DFT results

1. huanzalaite (MgWO4): an optimally tuned hybrid (PBE-based) tuned short-range Hartree–Fock exchange fraction 23.6 %, WF spread Ω for the orbital used to tune the hybrid 1.08 Å²
2. hexagonal MnNiAl intermetallic [P6_3/mmc, No. 194]: r²SCAN attenuation length at a wavelength of 30.4 nm from time-dependent DFT 26.0 nm, attenuation length at a wavelength of 58.4 nm from time-dependent DFT 13.2 nm, TDDFT reflectance at 30.4 nm 0.35 %, TDDFT reflectance at 58.4 nm 8.6 %
3. hexagonal SrAu4Zn6 intermetallic [P-6m2, No. 187], (11-22) slab: r²SCAN surface energy 0.92 J/m²
4. orthorhombic Ti2B3 (titanium boride) [Cmcm, No. 63]: r²SCAN magnetization M 0.00 μB/atom
5. orthorhombic Ca3MoN4 (calcium molybdenum nitride) [Pmn2_1, No. 31]: DD-r2SCANH with spin-orbit coupling DD-r2SCANH minimum direct gap minus fundamental gap 0.00 eV
6. tetragonal Ga4GeSb2Te [I-4, No. 82]: G0W0 from r2SCAN (with r2SCAN's spin-orbit coupling added) calculated lowest direct G₀W₀ quasiparticle gap including SOC 0.80 eV, calculated ΔEg (direct minus fundamental, SOC-corrected G0W0) 0.00 eV
7. ErCu2In [Fm-3m], (111) surface: PBEsol surface energy 1.51 J/m²
8. AgCd2AlTe4 [I-42m]: r2SCAN+rVV10 phononic thermal conductivity κph parallel to the crystallographic a axis at 300 K from the BTE at the r2SCAN level 2.11 W/(m·K), κL along b at 300 K (r2SCAN, phonon BTE) 2.11 W/(m·K), κL,c(300 K) from DFT (r2SCAN) + phonon BTE 2.11 W/(m·K), Λ50 at 300 K (phonon BTE, r2SCAN) 96.8 nm, r2SCAN-BTE orientationally averaged lattice thermal conductivity at 300 K in the isotopically pure limit 2.12 W/(m·K), r2SCAN BTE 4ph share of heat-carrying phonon scattering at T = 300 K 27.5 %